Compound, Case, Method, Remark, Result
free-standing (111) slab of polar orthorhombic (Pca21) Hf0.5Zr0.5O2 with 2 cation layers, "polar axis c, Hf and Zr in alternate planes, with 1 × (OH⁻ added on the positive face and H⁺ added on the negative face) per 45 Å² cell", HSE06 on r²SCAN+rVV10 geometries, not checked against measurements, "E_surf (mean of both faces, relative to the crystal and free H2O at 0 K) 0.93 J/m^2; formation energy relative to monoclinic P21/c bulk and gas-phase H2O at 0 K 728.3 meV per cation; parent-crystal ΔE vs. bulk monoclinic (P21/c) 66.5 meV per cation; ΔE_rxn per pair of charges added to the faces (clean-slab reference, H2O consumed, exothermic if negative) -1.423 eV"
"slab model of the monoclinic ZrO2 (100) surface (P21/c, free-standing, 6 cation layers)", with 1 NH3 taken up on each face per 28 Å² cell, r²SCAN on r²SCAN+rVV10 geometries, not checked against measurements, "E_surf (mean of both faces, relative to the crystal and free NH3 at 0 K) 0.89 J/m^2; formation energy relative to monoclinic P21/c bulk and gas-phase NH3 at 0 K 257.6 meV per cation; reaction energy per NH3 taken up by the bare film (negative if exothermic) -1.446 eV"